DFT results

rhombohedral Tc₂NaKCl₁₂ (R3̄m) by r2SCAN (remark: doubtful: the cell and its end members may not have kept one structure) → ΔH_mix relative to KTcCl₆ (R3̄m) and NaTcCl₆ (R3̄m) -5.843 meV atom⁻¹